Calculated properties

* Sr₂NiCu [P6₃/mmc]: r2SCAN+rVV10 shortest Ni–Cu bond length 2.41 Å, shortest Sr–Ni bond length 3.12 Å
* Ca₄AsPO [I4mm], P-site vacancy (V(P)), in the growth that favours it most: r2SCAN with HSE06 band edges (remark: further charges may be stable) charge-state +3 formation energy (EF at the VB maximum) -2.21 eV, charge-state +2 formation energy (EF at the VB maximum) -1.96 eV, charge-state +1 formation energy (EF at the VB maximum) -0.94 eV, charge-state 0 formation energy (EF at the VB maximum) 1.08 eV
* wurtzite AlN [P63mc], Mg on Al's site next to O on N's site: HSE (remark: at or just beyond a band edge in HSE06) (0/2-) CTL above the VBM 5.85 eV, (0/2-) CTL below the CBM -0.25 eV
* scheelite SrWO4 [I41/a], N on O's site: HSE (0/-) CTL above the VBM 2.58 eV, (0/-) CTL below the CBM 3.47 eV
* K2NiF4-type Ca2GeO4 [I4/mmm], interstitial Ge: HSE (-/2-) CTL above the VBM 4.03 eV, (-/2-) CTL below the CBM 1.05 eV
* PdTe5 [P2/m]: r2SCAN+rVV10 volume 29 A^3/atom
* B20 MnSi(1 1 0) surface, Si-terminated, with MnSi beneath: r²SCAN specific surface energy 1.8 J/m2
* BaLa₂Sc₂O₇ [P4₂/mnm], H interstitial defect (Hᵢ), in the growth that favours it most: r2SCAN with HSE06 band edges midgap formation energy 0.84 eV